First-principles data

[a fit to the RPA's screening (on r2SCAN's bands)] orthorhombic barium hexafluorohafnate (space group Cmme, No. 67): inverse screening length μ = 1.42 Å⁻¹